Simulation summary

Crystal, Space group, Method, Average DOS within approximately ±0.2 eV of the Fermi level [states/eV per atom], Spin polarisation near the Fermi level [%], Hill-averaged shear modulus G_H [GPa], Aggregate Young's modulus Y (VRH) [GPa], Stiffness matrix element C11 [GPa], Stiffness matrix element C12 [GPa]
hexagonal PdNi5, P-62m, r2SCAN, 1.359, -80.10, 72.33, 193.8, 328.8, 164.4